* Pd5ZnSe (palladium zinc selenide) (P4/mmm, no. 123): DFT-r2SCAN E_f -0.3 eV atom⁻¹